Co₇Hf₃B₂ (R3̄m, no. 166) was studied in PBE, where its shear modulus equals 110.8 GPa and its Young's modulus equals 284 GPa.
V₄K₂O₁₁ (C2/m, no. 12) was studied in r2SCAN+rVV10, where its shear modulus equals 36 GPa and its Young's modulus equals 92 GPa.
GaPt₄Sc (P4/mmm, no. 123) was studied in r2SCAN, where its shear modulus equals 83.3 GPa and its Young's modulus equals 221 GPa.
Within r2SCAN+rVV10, Al₂Cs₂SiAs₄ (Ibam, no. 72) is found to have a shear modulus of 22.4 GPa and a Young's modulus of 55 GPa.
Within PBE, sodium tetrathiosilicate (P4₂/nmc, no. 137) is found to have a shear modulus of 14.3 GPa and a Young's modulus of 37 GPa.
Within r2SCAN, TlZr₂Ge₂Te₂ (I4/mmm, no. 139) is found to have a shear modulus of 19 GPa and a Young's modulus of 51 GPa.
Within r2SCAN, Pd5PtBi4 (Pmm2) is found to have a shear modulus of 16 GPa and a Young's modulus of 46 GPa.
Ru₅VHoGe₂ (P4/mmm, no. 123) was studied in PBE, where its shear modulus equals 88 GPa and its Young's modulus equals 227 GPa.